Simulation summary

Q: What does r²SCAN+rVV10 with HSE06 band edges give for Pa-3 SrN2O6(110) on F-43m GaAs(110), fit 2?
A: The VBM of SrN2O6 relative to GaAs is -4.43 eV and the CBM of SrN2O6 relative to GaAs is 0.0496 eV.

Q: What does r²SCAN+rVV10 with HSE06 band edges give for the CdTe(110)/SiC2N4(110) interface?
A: The VBM of CdTe relative to SiC2N4 is 1.70 eV and the CBM of CdTe relative to SiC2N4 is -2.57 eV.

Task: estimate the r²SCAN+rVV10 with HSE06 band edges result for F-43m CdSe(110) on P3221 SiO2(10-10), fit 3.
Answer: VBM of CdSe relative to SiO2 3.23 eV and CBM of CdSe relative to SiO2 -3.25 eV

Task: estimate the r²SCAN+rVV10 with HSE06 band edges result for the BaO(100)/CdTe(110) interface.
Answer: VBM of BaO relative to CdTe -0.657 eV and CBM of BaO relative to CdTe 1.28 eV